Computed values

intermetallic ZrCu₂Zn₃ [P6/mmm] by r2SCAN meta-GGA → B0 132 GPa
Y12Hf15N28 [R3m] by r2SCAN meta-GGA → B0 221 GPa
tin iridium oxide (Sn₄Ir₃O₁₄) [Cmmm] by r2SCAN meta-GGA → B0 238 GPa
titanium ruthenium tantalum oxide (TiRu₄Ta₃O₁₆) [Pmm2] by r2SCAN meta-GGA → B0 251 GPa
Sn₄Sb₂Te [R-3m] by r2SCAN+rVV10 → B0 47 GPa
zirconium oxide (Zr₃O) [R-3c] by r2SCAN meta-GGA → B0 139 GPa
alpha′-Ag₃In by r2SCAN meta-GGA → B0 92 GPa
YTi₅Pt₅AuSnGe₅ [Pmm2] by r2SCAN meta-GGA → B0 147 GPa
CsHf₂Ge₂As₂ [I4/mmm] by r2SCAN+rVV10 → B0 72 GPa
potassium lanthanum indium telluride (K₂La₅In₂Te₆) [R-3m] by r2SCAN+rVV10 → B0 37 GPa
intermetallic TaReIrAl [F-43m] by r2SCAN meta-GGA → B0 275 GPa
KSiON [Cmce] by r2SCAN meta-GGA → B0 53 GPa